formula & space group & case & functional & electron affinity [eV] \\
\hline
F₂O₆S₂Sn (010) surface & P2₁/c & outermost layer 2 O, subsurface S, OF and OF, from the bulk band edges & r2SCAN+rVV10 & 3.6 \\